Computed values

ILi2O6Y(11-20) surface in R-3, rhombohedral, thickness t = 7.7 Å / DFT (r2SCAN) / valence band maximum below the vacuum level: 6.5 eV
SeSnTe(0 1 0) surface in Pnma, orthorhombic, thickness t = 6.0 Å / MS-B86bl / valence band maximum below the vacuum level: 4.9 eV
Si(0 1 0) surface in P21/m, monoclinic, d_slab = 3.8 Å, hydrogen termination / DFT (PBEsol) / valence band maximum below the vacuum level: 5.6 eV
rhombohedral Bi2Te3 in R-3m, rhombohedral, sheet, N = 2 layers / r2SCAN+rVV10 / valence band maximum below the vacuum level: 5.3 eV; vs measured: Bi2Te3 (R-3m): ionisation energy = 5.3 eV (photoemission threshold)
Al2S2Se in C2/m, monoclinic, sheet, number of layers: 1 / HSE06+D3 (remark: doubtful) / valence band maximum below the vacuum level: 6.4 eV
GaInS2(0 0 1) surface in C2/c, monoclinic, thickness t = 11.9 Å / r2SCAN+SOC / valence band maximum below the vacuum level: 5.1 eV
AsAuTe(0 0 1) surface in C2/m, monoclinic, thickness t = 6.6 Å / DFT (PBEsol) / valence band maximum below the vacuum level: 4.8 eV
AgNO3(0 0 1) surface in P21212, orthorhombic, thickness t = 20.4 Å / DFT-LDA / valence band maximum below the vacuum level: 6.7 eV